Calculated properties

orthorhombic SrAg₂ in Imma; r2SCAN+rVV10; density of states within about 0.4 eV of the Fermi level 0.378 states/eV per atom
Si3C in Imm2, B substituting for Si (site 1 of 3), 8.33% B; GFN1-xTB (tight binding); density of states within about 0.4 eV of the Fermi level 0.134 states/eV per atom
rhombohedral Hf₃Nb₂CN₄ in R3̄m, neutral Nb vacancy defect, 40 atoms per supercell; DFT-PBEsol; density of states within about 0.4 eV of the Fermi level 0.291 states/eV per atom
MoN in P63/mmc, neutral N vacancy, 32-atom cell; DFT-PBE; density of states within about 0.4 eV of the Fermi level 0.429 states/eV per atom
tetragonal ordered AlAs₀.₅P₀.₅ in P4/mmm; DFT-PBE (remark: doubtful); density of states within about 0.4 eV of the Fermi level 0.351 states/eV per atom
TaMo3N4 in P-3m1, neutral C interstitial, 32-atom cell; DFT-PBE; density of states within about 0.4 eV of the Fermi level 0.379 states/eV per atom
WSiC2 in P3m1, In substituting for W (site 2 of 2), 12.5% In; DFT-PBEsol; density of states within about 0.4 eV of the Fermi level 0.357 states/eV per atom
cubic HfTa₃C₄ in Pm3̄m, O-on-C substitution (next to 2 Hf and 4 Ta), site fraction 1/16; DFT-PBEsol; density of states within about 0.4 eV of the Fermi level 0.310 states/eV per atom
orthorhombic ordered Zr₀.₅Ti₀.₅Si₂ in Amm2; DFT-r2SCAN; density of states within about 0.4 eV of the Fermi level 0.260 states/eV per atom
triclinic MoReS₂Se₂ in P1, P-on-S substitution (site 4 of 4), site fraction 1/8; r2SCAN+rVV10; density of states within about 0.4 eV of the Fermi level 0.317 states/eV per atom
orthorhombic NiRhCuAl in Pmm2; DFT-PBEsol; density of states within about 0.4 eV of the Fermi level 0.785 states/eV per atom; energy of mixing from Ni2CuAl and Rh2CuAl in the Pmm2 structure 33.73 meV/atom
monoclinic In₄AlGaAs₃Sb₃ in Cm; DFT-PBE; density of states within about 0.4 eV of the Fermi level 0.070 states/eV per atom; energy of mixing from In4Al2As3Sb3 and In4Ga2As3Sb3 in the P1 structure 1.593 meV/atom
rhombohedral ordered Hf₀.₈Zr₀.₂C in R3̄m, B-on-C substitution (site 1 of 3), B doping level: 20%; DFT-PBEsol; density of states within about 0.4 eV of the Fermi level 0.178 states/eV per atom
Ti5SnN6 in C2/m, neutral N vacancy (next to 2 Sn and 4 Ti), 24-atom cell; DFT-r2SCAN; density of states within about 0.4 eV of the Fermi level 0.437 states/eV per atom
Ti2RuAl in P4/mmm; WC (remark: doubtful: the average over energy may be far from the value at the Fermi level itself, and can even change the other way); density of states within about 0.4 eV of the Fermi level 0.807 states/eV per atom
tetragonal Ti₂ZrCN₂ in I4mm, P-on-N substitution (next to 2 Ti and 4 Zr), site fraction 1/10; DFT-r2SCAN; density of states within about 0.4 eV of the Fermi level 0.331 states/eV per atom